We ran transition-state theory on r2SCAN+rVV10 (no better than guessing on published processes) on the initial uptake of MoCl5 after the inhibitor aniline (100 Pa; a full layer wherever it stays) on bare Mo(110) versus 4H-SiC(0001), with one OH on each top Si atom (precursor partial pressure 10 Pa) (remark: this method missed its lab check on sticking probabilities; first steps on ideal surfaces, not a film's selectivity; the limits are for a further step that takes 1 s or no time; this approach missed its lab check on selectivity; uptake on hydroxylated SiC may be too high) and found that its lower limit of log10 of the uptake rate on Mo(110) over that on hydroxylated SiC at 400 °C is 6.1, its lower limit of log10 of the uptake rate on Mo(110) over that on hydroxylated SiC at 550 °C is 5.2, its upper bound of log10 of the Mo(110)-to-hydroxylated-SiC uptake-rate ratio at 400 °C is 7.9 and its upper bound of log10 of the Mo(110)-to-hydroxylated-SiC uptake-rate ratio at 550 °C is 7.6.